First-principles data

The (110) surface of Mg5Bi2Se2 [I-42d, tetragonal] was studied in r²SCAN+rVV10, where its ionization potential equals 4.70 eV. Within r²SCAN+rVV10, the (102) surface of Li2ZnSe2 [P42/nmc, tetragonal] is found to have an ionization potential of 4.91 eV. Within DFT (r2SCAN), the (100) surface of jeppeite (K2Ti6O13) is found to have an ionization potential of 6.03 eV. The (110) surface of La2Mo3O12 [C2/c, monoclinic] was studied in DFT (r2SCAN), where its ionization potential equals 8.29 eV. Within DFT (r2SCAN), the (0001) surface of BaScHf3Ta2Sb3S18 [P321] is found to have an ionization potential of 4.66 eV. Within r²SCAN+U, the (0001) surface of MgMnTeO6 [P312, trigonal] is found to have an ionization potential of 8.64 eV. The (010) surface of double perovskite Sr2ZnWO6 [P21/c, monoclinic] was studied in DFT (r2SCAN), where its ionization potential equals 6.18 eV. Within r²SCAN+rVV10, the (0001) surface of KPt2Te3 [R-3m, rhombohedral] is found to have an ionization potential of 3.66 eV. Within r²SCAN+rVV10, the (01-14) surface of RaPb2TeSe2 [P-3m1, trigonal] is found to have an ionization potential of 4.40 eV. The (001) surface of Cu(NO3)2 [Pbca, orthorhombic] was studied in r²SCAN+U+rVV10, where its ionization potential equals 8.35 eV. Within r²SCAN+rVV10, the (010) surface of ordered Hg0.25Cd0.75Te0.5Se0.5 [Pmn21, orthorhombic] is found to have an ionization potential of 5.49 eV. The (0001) surface of Bi2S3 [R-3m, rhombohedral] was studied in DFT (r2SCAN), where its ionization potential equals 6.59 eV.